Computed values

| compound | symmetry | case | functional | result |
|---|---|---|---|---|
| tetragonal V4SiSb2 | I4/mcm | - | DFT (r2SCAN) | G 78 GPa; Young's modulus of elasticity 181 GPa |
| orthorhombic RhCuAl2 | Cmme | - | DFT (r2SCAN) | density ρ 6.95 g/cm³; energy above the convex hull of competing phases -39 meV atom⁻¹; cohesive energy 4.88 eV per atom; Fermi-level density of states 0.08 per eV per atom |
| ilmenite-type LiNbO3 | R-3 | - | DFT (r2SCAN) | total magnetic moment per atom 0.00 Bohr magnetons per atom |
| GaAl3O6 | R3 | ion: Cu, by: interstitial, directions: 1 | HSE06 (on a learned potential's structures, which DFT didn't relax again where its forces were small, with any size correction from that potential's own relaxations, and in HSE06's lattice) | lowest barrier to long-range interstitial Cu migration with the HSE06 hybrid functional 1.29 eV |
| rhombohedral Th2CAs | R-3m | - | the RPA on formation and cohesion (on r²SCAN's orbitals) | E_f (RPA) -0.93 eV per atom |
| SrLa8Zr7N16 | P-1 | (122) surface | DFT (r2SCAN) | workfunction 1.54 eV |
| cubic BaCN2 | Pa-3 | - | r²SCAN+rVV10 | total magnetic moment per atom 0.00 Bohr magnetons per atom |
| Mg3CdS4 | Pm-3m | - | G0W0 with spin-orbit coupling | theoretical band gap 1.94 eV |